Simulation summary

Task: estimate the PBEsol+DMFT result for V3Ag2SbS6 (P31m).
Answer: largest lasting moment of a d shell in the paramagnet 0.257 μB and largest instantaneous moment of a d shell 1.820 μB